{"formula": "tungsten monocarbide", "sg": "P6̄m2", "case": "freestanding 0.71-nm-thick (0001)-oriented thin film, 5 atomic layers, W-terminated on both sides, ordered H adlayer of 6.8 atoms/nm² on the top surface, T = 300 K, transport along [11̄00]", "xc": "DFT-r2SCAN", "remark": "not checked against measurements", "ballistic conductance per unit width at E − EF = -0.2 eV [G₀/nm]": 5.08, "ballistic conductance per unit width at E − EF = -0.1 eV [G₀/nm]": 5.79, "ballistic conductance per unit width at E − EF = +0.1 eV [G₀/nm]": 5.83, "ballistic conductance per unit width at E − EF = +0.2 eV [G₀/nm]": 5.28}
{"formula": "3C-SiC", "sg": "F-43m", "case": "Bi on C's site, charge +1", "xc": "r²SCAN + T-matrix", "remark": "not checked against measurements; the defect's scattering is probably a little low; a charged defect's resonance can depend on the cell's size", "lowest frequency of resonant phonon scattering, identified from phase shifts, sharp or broad [THz]": 3.1}
{"formula": "aqueous [Ti(C6H4O2)2(OH)(H2O)]⁻", "case": "distorted octahedral, singlet, ligand bound by 4 phenolic O; ligand, in any protonation state: catecholate", "xc": "ωB97M-V/SMD//B3LYP-D4 with no outer waters", "orbital energy of the HOMO [eV]": -7.545, "LUMO energy (may be a diffuse state) [eV]": 0.541, "implicit solvation energy [kJ mol⁻¹]": -266.9, "dipole moment about the center of mass [D]": 6.38}
{"formula": "hexagonal La2O3", "sg": "P-3m1", "case": "Mn on La's site, charge -1, spin 5/2, about C3v symmetry, nucleus: O with 1 Mn at 2.15 Å and 3 La at 2.33 Å, 2.15 Å from the atom with the most spin", "xc": "r²SCAN on HSE06 geometries", "remark": "in a test radical the isotropic part was over 25% off the all-electron value", "isotropic ¹⁷O hyperfine constant A_iso [MHz]": -8.92, "anisotropic ¹⁷O hyperfine coupling constant b (A∥ = a + 2b) [MHz]": -1.23}
{"formula": "bare tetragonal W₂N(001), of the β-Mo₂N type", "case": "ordered monolayer of the phosphonic acid C4H11O3P (R-PO(OH)2 → RPO3H* + ½ H2, R = butyl), coverage 3.64 molecules nm⁻², 2 per surface cell", "xc": "BEEF-vdW on rev-vdW-DF2 geometries", "remark": "not checked against measurements", "bare-substrate work function [eV]": 4.18}
{"formula": "single Rh impurity in organosilicate low-k glass (SiCOH) with one methyl group for each three Si", "case": "charge state 0, averaged over cells", "xc": "DFT-r2SCAN", "remark": "the glass is a bond-switching model", "Q_Bader(Rh) at the initial minimum of the migration path [e]": -0.25, "net spin moment at the initial site of the migration path [μB]": 1, "nearest-neighbor distance of Rh in the initial state of migration [Å]": 2.00, "strain energy of the glass in the initial state of migration [eV]": 4.04}
{"formula": "gaseous Co(CO)(NO)(thf)", "case": "name: carbonyl(nitrosyl)(tetrahydrofuran)cobalt", "xc": "ωB97X-D3(BJ)", "energy of zero-point vibrations [eV]": 3.660}
{"formula": "cyclo[CH(SiI₃)CHCHCHCH]* → Cp(ads) + SiI₃* on the Co/Si-terminated (110) surface of CoSi₂", "xc": "harmonic transition-state theory on r²SCAN+rVV10//rev-vdW-DF2", "remark": "the same calculation in rev-vdW-DF2 missed its lab check on barriers", "200 °C forward rate constant, log10(k/s⁻¹)": 2.9, "300 °C forward rate constant, log10(k/s⁻¹)": 5.0, "400 °C forward rate constant, log10(k/s⁻¹)": 6.4, "log10 of the reverse rate constant in s⁻¹ at 300 °C, per site at unit coverages": -5.6, "log10 of the reactive sticking probability at 300 °C": 0.0}
{"formula": "α-aluminium oxide", "sg": "R3̄c", "case": "Ta(Al), neutral defect with 2 unpaired electrons, concentration 1 × 10²⁰ cm⁻³, directionally averaged", "xc": "PBEsol (partly with r²SCAN force constants) + T-matrix and Boltzmann transport", "remark": "the same calculation in r2SCAN missed its lab check; leaves out scattering by the defect's spin or reorientation; may not be converged in the phonon mesh; sensitive to a small gap between the defect's levels", "200 K lattice thermal conductivity [W m-1 K-1]": 33.7, "400 K lattice thermal conductivity [W m-1 K-1]": 17.8, "600 K lattice thermal conductivity [W m-1 K-1]": 12.6}
{"formula": "amorphous InGaZnO_x (In/Ga/Zn molar ratio 3/1/1)", "case": "O atom (bonded to 3 In and 1 Ga; 3.98 Å from the defect) at interstitial H (charge -1; as H on metal; nearest metals In at 1.9 Å, In at 2.2 Å, Ga at 2.8 Å, Zn at 2.9 Å and In at 2.9 Å)", "xc": "DFT-r2SCAN", "remark": "not checked against measurements; a learned potential made the glass; usually not the lowest form at this charge; without the cell's charged background, about 0.2 eV higher per unit of positive charge; with the core hole its sign may differ", "initial-state O 1s core-level shift (CLS) from the mean O binding energy in the defect-free film [eV]": 0.05, "O 1s binding energy shift without final-state effects, relative to the same atom in the absence of the defect [eV]": -0.09}
{"formula": "gallium(III) nitride", "case": "V(N)–Al(Ga) center, total spin moment of 0 μB in the +3 charge state and 1 μB in the +2 charge state", "xc": "DFT-r2SCAN", "remark": "one charge is never the lowest (negative U); the pair isn't bound at some charges; from an extrapolated curve; such barriers missed their lab check, and real ones can be far lower", "electron capture barrier Eb (classical, CCD, initial charge state q = +3) [eV]": 0.60}
{"formula": "oxygen interstitial close to the amorphous Al₂O₃/amorphous SiO₂ interface", "case": "5.6 Å into amorphous SiO₂ from interface 1, bonded to 1 O + 1 Si at charge +1 and to 2 Si at charge -2", "xc": "DFT-HSE06", "remark": "one site in one model; this method missed its lab check", "Fermi-contact term A_iso for O-17, atom of highest spin density, q = -1 [MHz]": -47.1}
{"formula": "TiAlN₂", "sg": "I4₁/amd", "case": "one I atom captured by the Al monovacancy, I next to 6 N and 1 Ti, one Ti atom moved from its own site to a site of Al", "xc": "RPBE on rescaled r²SCAN geometries", "remark": "not checked against measurements; the small cell strains the interstitial, raising its energy; the lone vacancy reconstructs, with one Ti atom moved from its own site to a site of Al", "vacancy trapping energy of interstitial iodine neglecting zero-point energy (positive when trapping is favorable) [eV]": 3.68, "trapping energy of interstitial iodine at the vacancy (positive if trapping is favourable, including r2SCAN zero-point energy) [eV]": 3.69}
{"formula": "platinum dialuminide", "sg": "Fm3̄m", "case": "Ti(Pt), chemical potentials bounded by the elemental phases or spontaneous vacancy formation, competing compounds not considered", "xc": "RPBE on r²SCAN geometries", "remark": "not checked against measurements", "heat of solution of bulk titanium at the Pt-rich limit [eV]": 4.21, "heat of solution of bulk titanium at the Al-rich limit [eV]": 1.57}
{"formula": "aluminium arsenide", "case": "interstitial In diffusion, path: the lowest for long-range travel, charge +1", "xc": "DFT-r2SCAN", "remark": "not checked against measurements", "barrier height for migration [eV]": 0.63}
{"formula": "product complex of the gas-phase ligand exchange Nb((CH3)3CN)(N(CH3)2)3 + SiH(CH3)3 → NbH((CH3)3CN)(N(CH3)2)2 + Si(CH3)3(N(CH3)2)", "case": "singlet spin state", "xc": "PW6B95-D3(BJ)//ωB97X-D3(BJ)", "remark": "not checked against measurements", "ΔH(298 K) relative to separated reactants [kJ mol⁻¹]": -2.0}
{"formula": "GaN (space group P63mc) doped with 2.7×10²¹ cm⁻³ Sb (6.25% of the N sublattice)", "case": "periodic charge-neutral doping, pristine r2SCAN lattice constants, SOC not included", "xc": "TASK on r²SCAN geometries", "remark": "not checked against measurements; the valence band edge is ill-defined", "doping-induced shift of the lowest sublevel of the split valence band edge [eV]": -0.205, "spectral weight of the lowest VBM-derived level [%]": 64, "doping shift ΔEv of the second-lowest-energy component of the split VB edge [eV]": 2.253, "spectral weight carried by the second-lowest component of the split valence band maximum [%]": 18}
{"formula": "gold", "sg": "Fm3̄m", "case": "freestanding 5-nm-thick (111)-oriented thin film, conduction along [101̄] at 300 K, 21 atomic planes thick", "xc": "DFT-r2SCAN", "remark": "not checked against measurements", "ballistic conductance per unit width at E − EF = -0.2 eV [G₀/nm]": 56.1, "ballistic conductance per unit width at E − EF = -0.1 eV [G₀/nm]": 56.8, "ballistic conductance per unit width at E − EF = +0.1 eV [G₀/nm]": 58.1, "ballistic conductance per unit width at E − EF = +0.2 eV [G₀/nm]": 58.6}
{"formula": "reaction SiCl* → Cl* + Si* on Ni-terminated δ-Ni2Si(100) (axes b < a < c) precovered with 15.3 Si per nm²", "case": "supercell area of 1.05 nm²", "xc": "r²SCAN+rVV10//rev-vdW-DF2", "remark": "the same calculation in rev-vdW-DF2 missed its lab check on clean surfaces' barriers; the surface itself rearranges; the barrier may be too high, as the path starts above the reactants' lowest state", "Ea from the adsorbed reactant [eV]": 1.05}
{"formula": "amorphous In-Ga-O with In:Ga = 3:1", "case": "metal atom (of those within 4 Å) whose 1s level changes most at interstitial H (charge +1)", "xc": "LAK ΔSCF on r²SCAN geometries", "remark": "not checked against measurements; a learned potential made the glass; without the cell's charged background, about 0.2 eV higher per unit of positive charge; some sites aren't minima in HSE06; some sites include a lasting rearrangement of the glass", "mean shift in Ga 2p core-electron binding energy (ΔCEBE) across 8 sites where the atom is gallium, measured from that element's average in the defect-free film [eV]": 0.25, "minimum Ga 2p core-level binding-energy shift over 8 Ga sites (relative to the Ga mean in the defect-free film) [eV]": 0.00, "maximum ΔEB(Ga 2p) over 8 Ga-occupied sites, referenced to the mean for Ga in the defect-free film [eV]": 0.71, "average Ga 2p chemical shift for gallium bonded to 4 O (4 sites, relative to the mean gallium binding energy in the defect-free film) [eV]": 0.30, "average Ga 2p chemical shift for gallium bonded to 5 O (3 sites, relative to the mean gallium binding energy in the defect-free film) [eV]": 0.20}
{"formula": "gas-phase reaction Hf(CH3)2Cp2 + Si(OH)(OSiH3)3 → Hf(CH3)2Cp(OH) + Si(OSiH3)3(cyclo[CHCHCHCHCH])", "case": "second reactant: a molecular model of a lone silanol; surface modeled: silica", "xc": "ωB97M-V on a saddle from the learned potential OrbMol-v2", "remark": "not checked against measurements; DFT didn't confirm this saddle", "electronic energy of the singlet transition state relative to the separated reactants [kJ mol⁻¹]": 126.1}
{"formula": "beta-trisilicon tetranitride", "case": "O(N)–Al(Si) center, N site, CN = 3 (Si), d_avg = 1.73 Å, M = 0 μB (q = 0), 1 μB (q = -1)", "xc": "DFT-HSE06", "remark": "one charge is never the lowest (negative U); one vibration describes it poorly; from an extrapolated curve; such barriers missed their lab check, and real ones can be far lower", "electron capture barrier Eb (classical, CCD, initial charge state q = 0) [eV]": 0.86, "Marcus barrier for electron capture in charge state 0 [eV]": 0.48, "hole capture barrier from Marcus theory (initial charge state -1) [eV]": 0.58}
{"formula": "wurtzite AlN", "sg": "P63mc", "case": "Hf on Al's site, charge 0, spin 1/2, about Cs symmetry, nucleus: N with 4 Al at 1.87 to 1.90 Å, 3.55 Å from the atom with the most spin", "xc": "DD-PBE0 on HSE06 geometries", "isotropic ¹⁴N hfcc [MHz]": 24.6, "nitrogen-14 anisotropic hyperfine parameter (A∥ − a)/2 [MHz]": 1.68, "CQ(¹⁴N) [MHz]": 0.14, "Voronoi spin population of the atom [electrons]": 0.047}
{"formula": "amorphous In-Zn-O with In:Zn = 1:2", "case": "Zn atom (bonded to 4 O; 2.77 Å from the defect) at interstitial H (charge -1; as a hydroxyl; nearest metals Zn at 2.7 Å, In at 2.7 Å, Zn at 2.8 Å, Zn at 3.1 Å and Zn at 3.1 Å)", "xc": "DFT-r2SCAN", "remark": "not checked against measurements; a learned potential made the glass; it may ionize in a larger cell; metals trap two of the electrons, and in HSE06 such forms are almost never as stable as charge +1; includes a lasting rearrangement of the glass; without the cell's charged background, about 0.2 eV higher per unit of positive charge; with the core hole its sign may differ", "initial-state Zn 1s core-level shift (CLS) from the mean Zn binding energy in the defect-free film [eV]": -0.05, "Zn 1s binding energy shift without final-state effects, relative to the same atom in the absence of the defect [eV]": -0.14}
{"formula": "decomposition of adsorbed Ir(C₂H₅)(CO)₃ to adsorbed Ir(CO)₃ and adsorbed C₂H₅ on the Ir(111) surface", "xc": "harmonic transition-state theory on rev-vdW-DF2", "remark": "this method missed its lab check on barriers; a ligand is bound by another atom than usual", "200 °C forward rate constant, log10(k/s⁻¹)": 1.9, "300 °C forward rate constant, log10(k/s⁻¹)": 3.7, "400 °C forward rate constant, log10(k/s⁻¹)": 5.0}
{"formula": "orthorhombic Hf₀.₅Zr₀.₅O₂ capacitor with W(001) electrodes", "case": "Hf atom (bonded to 1 H at 2.04 Å and 6 O at 2.06 to 2.26 Å; bonded to the added H; 2.9 Å into the orthorhombic Hf0.5Zr0.5O2 from the electrode's outer plane that the polarization points towards) at interstitial H (1.4 Å outside the electrode's outer plane that the polarization points towards) in a stack", "xc": "r²SCAN ΔSCF", "remark": "atoms' shifts narrowly missed their lab check; one small model of the interface; without the defect, a final state screened by an electron from the metal, up to 1 eV under the poorly screened one; a final state screened by an electron from the metal, up to 1 eV under the poorly screened one; the frozen core made Hf's shifts 21% too large in test molecules", "Hf 4f CLS vs. the same atom with the defect absent [eV]": 0.14}
{"formula": "amorphous InGaZnO_x (In/Ga/Zn molar ratio 3/1/2)", "case": "O atom (bonded to 3 In and 1 Ga; 3.95 Å from the defect) at an O vacancy with one H 4.0 Å away (charge -1; as H on metal; the missing O was bonded to 2 In and 2 Zn; the metals nearest to the vacant site are In at 1.3 Å, In at 1.7 Å, In at 2.8 Å, Zn at 3.8 Å and Ga at 3.8 Å)", "xc": "HSE06 on r²SCAN geometries", "remark": "such values missed their lab check; a learned potential made the glass; metals trap two of the electrons, and in HSE06 such forms are almost never as stable as charge +1", "¹⁷O quadrupolar coupling constant C_Q [MHz]": -1.99}
{"formula": "the reaction Ru(CH2CHCHCH2)(PhEt)* → Ru(CH2CHCHCH)(PhEt)* + H* on Ru(0001) precovered with 5.0 O per nm²", "case": "1.59 nm² cell, PhEt: ethylbenzene", "xc": "harmonic transition-state theory on RPBE//rev-vdW-DF2", "remark": "may be too fast, as any rise to the separated fragments isn't counted", "log₁₀ of the reaction probability per gas-surface collision at 300 °C, without blocking by the layer": -14.7}
{"formula": "reaction Rh(C2H4)2(acac)* → Rh(CH3C(O)CHC(CH2)O)(C2H4)2* + H* on Rh(111) precovered with 1.3 acac per nm²", "case": "1.57 nm² cell, acac: acetylacetonate", "xc": "harmonic transition-state theory on optB88-vdW//rev-vdW-DF2", "remark": "the same calculation in rev-vdW-DF2 missed its lab check on clean surfaces' barriers; any barrier to entering the layer is left out; may be too fast, as any rise to the separated fragments isn't counted", "log₁₀ of the reaction probability per gas-surface collision at 300 °C, without blocking by the layer": 0.0}
{"formula": "Pt(111), with a quarter layer of O in fcc hollows (2×2)", "case": "C atom (in C9H9O3Ru; bonded to 3 H and C) of the adsorbed product of the step Ru(dmbd)(CO)3 → C9H9O3Ru* + H* (Ru(dmbd)(CO)3 dissociates at a C-H bond of one of the diene's methyls; dmbd = 2,3-dimethylbutadiene), coverage 0.94 per nm²", "xc": "r²SCAN ΔSCF on r²SCAN+rVV10 geometries", "remark": "its lab check passed, but had no case like this; the program warned about the relaxation's electronic state; the product may have lower forms", "C 1s BE (vs. EF, one-point calibration to experiment) [eV]": 284.20}
{"formula": "V_C near the SiO₂/4H-SiC(11̄00) interface", "case": "at a depth of 5.6 Å in the 4H-SiC from interface 2, site bound to 4 Si", "xc": "DFT-HSE06", "remark": "one site in one model; this method missed its lab check", "Fermi-contact term A_iso for Si-29, atom of highest spin density, q = -1 [MHz]": -313.7}
{"formula": "amorphous In-Ga-O with In:Ga = 2:1", "case": "O atom (bonded to 3 In and 1 Ga at 1.96 to 2.41 Å), quenched structure 7, no defects", "xc": "r²SCAN with semicore states", "remark": "such values missed their lab check; a learned potential made the glass", "¹⁷O quadrupolar coupling constant C_Q [MHz]": 1.97}